Computed values

TiAu<sub>4</sub>(101) slab (I4/m), half a layer of Ti termination above Au by r²SCAN -> outer atoms move out from slab middle (Ti) -0.43 Å